Calculated properties

* AlB$_{3}$As$_{4}$ (space group No. 187): LDA calculated minimum vertical band gap 0.598 eV
* YCI, 2D sheet, in-plane ε$_{xx}$ = ε$_{yy}$ = +2.4%: PBE workfunction 4.45 eV
* HfTiTa2Si8 (space group Pm), -1.2% biaxial strain in the (001) plane: PBEsol DOS within ~0.4 eV of E$_{F}$ 0.407 states/eV per atom
* LuBiAl2O6 (space group P4/mmm), on the lattice of LaBiAl2O6: LDA calculated minimum vertical band gap 2.599 eV